Simulation summary

BaNaAuF6 (C2)
functional: HSE03
calculated band gap: 3.7 eV

CuAlI4 (I-4)
functional: DFT (PBEsol)
min. optical phonon freq. at Γ (imag. as negative): 38.44 cm-1
mean phonon thermal conductivity κph at a temperature of 300 K: 0.472 W m⁻¹ K⁻¹
κL (⊥ c, 300 K): 0.378 W m⁻¹ K⁻¹
orientation-averaged phonon thermal conductivity at 300 K for isotopically pure material: 0.472 W m⁻¹ K⁻¹